Simulation summary

compound	space group	theory	frequency of the lowest Γ-point optical mode (negative values denote imaginary frequencies) [cm^-1]
GeCl3	R-3, no. 148	rVV10	36.57